Simulation summary

| Crystal | Space group | Case | Method | Remark | Result |
|---|---|---|---|---|---|
| zircon (ZrSiO$_4$) | - | point defect K$_\text{i}$ | DD-RSH-CAM | this charge state isn't settled | d$_{NN}$(K–O) at q = -1 2.19 Å |
| ferroelectric orthorhombic zirconium dioxide | - | point defect K$_\text{Zr}$ | HSE06 | this charge state isn't settled | d$_{NN}$(K–O) at q = -3 2.31 Å; displacement of K from the lattice site in charge state -3 0.09 Å |
| alpha-stannous oxide | - | point defect K$_\text{Sn}$ | HSE06 | - | d$_{NN}$(K–O) at q = -1 2.59 Å; displacement of K from the lattice site in charge state -1 0.30 Å |
| HfO2 | Pca21 | interstitial K | r2SCAN | this charge state isn't settled | d$_{NN}$(K–O) at q = -1 2.27 Å |